Computed values

r2SCAN+rVV10 predicts that DyCsS2 [No. 166] has a Pugh's ratio B/G of 1.65, a longitudinal speed of sound of 4.09 km/s, a transverse sound velocity of 2.37 km/s, an average sound velocity of 2.63 km/s, a characteristic Debye temperature Θ of 256 K and a κph,min of 0.53 W/m-K. r2SCAN+rVV10 gives Sc3Cu2CsTe6 [No. 12] a distance to the convex hull of 0.0 meV/atom, an atomization energy per atom of 4.21 eV atom⁻¹, a mass density of 5.54 g/cm³ and a ΔEf with SOC of -1.142 eV atom⁻¹. r2SCAN gives MgNaRb2F6 [No. 225] a μ_0M_s of 0.077 T and a spin polarization P at the Fermi energy of -100 %. r2SCAN+U gives CoMoO3(SeO3)·H2O [No. 2] an elastic tensor component C44 of 33.0 GPa, an elastic tensor component C55 of 37.2 GPa, an elastic tensor component C66 of 41.7 GPa, an elastic tensor component C14 of -5.7 GPa, an elastic tensor component C15 of -11.8 GPa and an elastic tensor component C16 of -18.3 GPa. r2SCAN predicts that Al2Pd9Nb [No. 123] has an average Bader charge of Nb of 1.54 e, an average Bader charge of Pd of -0.54 e and an average Bader charge of Al of 1.66 e. r2SCAN+U predicts that Cu3NiO9P2 [No. 14] has an electron effective mass m* of 24.00 mₑ. r2SCAN+rVV10 gives SrLaBi [P4/nmm] an absorption cross section per unit volume of a small sphere in water from 400 to 700 nm of 11 μm²/μm³ and an absorption cross section per unit volume of a small sphere in water from 700 to 1350 nm of 6.8 μm²/μm³. r2SCAN gives ZnCdO2 [No. 33] a Bader volume averaged over Cd sites of 16.8 Å³, a Bader volume averaged over Zn sites of 10.8 Å³ and a Bader volume averaged over O sites of 13.9 Å³. r2SCAN predicts that NiPt5Cu6 [Immm] has a plasma energy of 5.09 eV, an rms electron group velocity at EF of 4.56 ×10⁵ m/s, an interconnect figure of merit ρλ of 10.1 ×10⁻¹⁶ Ω m², a lowest free-carrier plasma energy of 4.81 eV, a maximum plasma energy ħω_p of 5.58 eV and an electrical resistivity times electron mean free path (ρ·λ) for transport along the best axis of 8.49 ×10⁻¹⁶ Ω m². r2SCAN predicts that caesium nitrate-II has an electron effective mass m* of 9.90 mₑ. r2SCAN predicts that InBi2S4F [No. 12] has a per-atom electron population of the occupied Bi(6s) states of 1.9, an occupied Bi 6s band center relative to the valence band maximum of -9.63 eV, a per-atom electron population of the occupied Bi(6p) states of 1.9, an occupied Bi 6p band center relative to the valence band maximum of -3.03 eV, a per-atom electron population of the occupied In(5s) states of 0.9 and an occupied In 5s band center relative to the valence band maximum of -5.94 eV. r2SCAN predicts that Rh3Zr2Y [No. 123] has a wavelength of the dip in R(λ) of 480 nm and a reflectance at the dip of 36 %. r2SCAN gives Zr6BSb2 [No. 189] a Zr 4d projected DOS at the Fermi level (states/eV per Zr atom) of 0.41, a B 2p projected DOS at the Fermi level (states/eV per B atom) of 0.044, a Sb 5s projected DOS at the Fermi level (states/eV per Sb atom) of 0.002 and a Sb 5p projected DOS at the Fermi level (states/eV per Sb atom) of 0.067. r2SCAN gives HoPmNa2S4 [No. 10] a ΔE(VB1–VB2) of 0.00 eV. r2SCAN+rVV10 shifted to the HSE06 gap predicts that Sc2NaKCl8 [No. 10] has a real part of the refractive index at 589 nm with the electric field 33° off the a axis of 1.71, a refractive index along the b axis at 589 nm of 1.78 and a refractive index n for 589 nm light polarised at 35° to the c axis of 1.83. r2SCAN gives ZnPtMg [No. 63] a DOS at EF with SOC of 0.35 per eV per atom and a cohesion energy calculated with SO coupling of 3.40 eV atom⁻¹.